Simulation summary

Crystal	Space group	System	Method	Volume change [%]
PbCdS2	P3m1, trigonal	at 0.5 GPa	PBE	-1.269
CdSnO2	P4/nmm, tetragonal	at 1 GPa	rVV10	-2.728
Sn2Si3CGe4	R3m, rhombohedral	at 6 GPa	PBEsol	-6.944
ordered Cd0.5Zn0.5Se	P3m1, trigonal	at 2 GPa	PBEsol	-3.246